HISS gives an N vacancy near the SiO2/polar-GaN interfaces (1.3 Å into GaN from interface 1, Ga-face GaN (0001) / SiO2, 4-fold Ga coordination) (remark: one site in one model; a metastable level in HSE06; the defect moves or rebonds away from this site; includes a wider rearrangement of the stack; not converged with the cell's size; the same calculation in HSE06 missed its lab check) a defect transition level (+3/+2) above E_V of GaN of 2.43 eV and a defect transition level (+2/+1) above E_V of GaN of 2.13 eV.
PBE0-D3(BJ)//ωB97X-D3(BJ) gives the gas-phase complex formed between MoO2I2 and HCHO prior to the addition step that gives Mo(HCOO)(OH)I2 (spin multiplicity 1) (remark: not checked against measurements) an enthalpy at 298 K with respect to the infinitely separated reactants of -24.6 kJ/mol.